Ca2GaBi4 (I4/mmm), neutral Bi vacancy, 28-atom cell, from the pure elements | DFT-HSE06 (remark: doubtful: it includes the strain energy of another functional's geometry) | formation enthalpy 0.7 eV
Mo<sub>4</sub>S<sub>7</sub>Te (Cm, #8), neutral V<sub>S</sub> center (site 4 of 7), 24-atom cell, from the pure elements | DFT (LDA) (remark: doubtful: it includes the strain energy of another functional's geometry) | formation enthalpy 3.6 eV
Fe<sub>7</sub>Rh (Im-3m, #229), neutral V<sub>Rh</sub> center, 32-atom cell, Rh-rich | OFR2 (remark: doubtful: it includes the strain energy of another functional's geometry) | formation enthalpy 2.8 eV
ScNi<sub>4</sub>Cu (F-43m, #216), neutral V<sub>Ni</sub> center, 24-atom cell, from the pure elements | DFT-PBEsol (remark: doubtful) | formation enthalpy 1.6 eV
La<sub>8</sub>AsTe<sub>4</sub>S<sub>3</sub> (R-3m, #166), neutral As<sub>i</sub> center, 32-atom cell, from the pure elements | DFT-PBEsol | formation enthalpy 2.2 eV
Ni2Se3S, neutral Se-on-Ni antisite (next to 2 S and 4 Se) in a sheet, 36-atom cell, from the pure elements | WC (remark: doubtful: it includes the strain energy of another functional's geometry) | formation enthalpy 1.4 eV
MgCdZnSe<sub>3</sub> (P6<sub>3</sub>mc, #186), neutral Zn<sub>Cd</sub> center, 36-atom cell, from the pure elements | r2SCAN+SOC (remark: doubtful: it includes the strain energy of another functional's geometry) | formation enthalpy -0.2 eV
CdHg<sub>2</sub>Te<sub>3</sub> (Pmm2, #25), neutral V<sub>Hg</sub> center (site 3 of 3), 24-atom cell, from the pure elements | r2SCAN-L (remark: doubtful: it includes the strain energy of another functional's geometry) | formation enthalpy 1.4 eV
ScZn<sub>3</sub>AlO<sub>6</sub> (R3m, #160), neutral V<sub>O</sub> center (site 6 of 6), 33-atom cell, from the pure elements | DFT-PBEsol | formation enthalpy 5.5 eV
BaOs4Sb12 (Im-3), neutral Xe interstitial, 34-atom cell, from the pure elements | DFT-r2SCAN (remark: doubtful: the cell, or its vacuum, may be too small for this result) | formation enthalpy 7.9 eV
Hf5TaC2 (P3m1), neutral C vacancy (next to 6 Hf), 32-atom cell, from the pure elements | DFT-r2SCAN | formation enthalpy 2.6 eV
Sc<sub>3</sub>In<sub>3</sub>Ga<sub>2</sub>N<sub>8</sub> (C2/m, #12), neutral In<sub>Sc</sub> center (site 2 of 2), 48-atom cell, from the pure elements | PET-OMat-S (machine-learned potential) | formation enthalpy 4.4 eV
Zr<sub>5</sub>Sn<sub>3</sub>C (P6<sub>3</sub>/mcm, #193), neutral Sn<sub>Zr</sub> center (8-fold site), 36-atom cell, from the pure elements | r2SCAN+SOC (remark: doubtful: it includes the strain energy of another functional's geometry) | formation enthalpy 1.8 eV
Pb<sub>2</sub>SnSe<sub>2</sub>Te (P3m1, #156), neutral V<sub>Se</sub> center (next to 3 Pb and 3 Sn), 24-atom cell, from the pure elements | DFT-r2SCAN | formation enthalpy 2.4 eV
Mo<sub>5</sub>Ge<sub>3</sub>C (P6<sub>3</sub>/mcm, #193), neutral V<sub>Ge</sub> center, 36-atom cell, from the pure elements | DFT-HSE06 (remark: doubtful: it includes the strain energy of another functional's geometry) | formation enthalpy 3.0 eV
BaZnIn<sub>6</sub> (P4/mmm, #123), neutral H<sub>i</sub> center, 32-atom cell, from the pure elements | r2SCAN+D3(BJ)-ATM | formation enthalpy 0.5 eV